We ran DFT-r2SCAN on an interstitial K atom in polar orthorhombic ZrO2 (remark: this charge state isn't settled) and found that its closest potassium–oxygen distance, charge state -3 is 2.35 Å.